Q: What does DFT-LDA give for orthorhombic CoFeMn₂ [Pmmm, orthorhombic] ((001) in-plane biaxial strain of +1%) (remark: doubtful)?
A: The DOS within ~0.2 eV of EF is 1.451 states/eV per atom.

Q: What does DFT (PBE) give for ZrCu [Pm-3m] (-0.75% biaxial strain in the (001) plane)?
A: The DOS within ~0.2 eV of EF is 1.407 states/eV per atom, the ⟨vF⟩ is 2.909 10⁵ m/s and the strain energy per atom is 0.095 meV/atom.